Calculated properties

compound; case; functional; remark; net Al deposition per ALD cycle at 400 °C [atoms/nm²]; net Ni deposition per ALD cycle at 400 °C [atoms/nm²]
thermal ALD of NiAl on Al-terminated NiAl(100) from Ni(CH2CHCH2)Cp, then AlH3(N(CH3)3); doses: 10 Pa for 2 s then 100 Pa for 10 s, with 5 s purges; a mean-field microkinetic model on RPBE//rev-vdW-DF2 (worse than guessing on published processes); "this model missed its lab check; growth from the precursor alone may be false; the precursor already loosens a ligand as it lands; the model has no sink for the precursor's carbon, so any that stays limits growth; saturation is unsure, as dense layers rebuild the surface; the cycles deposit an excess of the co-reactant's metal, off the film's composition; the amount may depend on the film's assumed reach; the co-reactant alone keeps depositing its own metal"; 3.7e+06; 3.8